First-principles data

KIrGe₃ (potassium iridium germanide) (I4mm, no. 107)
functional: r²SCAN
calculated density: 7.28 g cm⁻³
energy relative to competing phases: 111 meV/atom
atomization energy per atom: 4.09 eV/atom
density of states at the Fermi level: 0.49 per eV per atom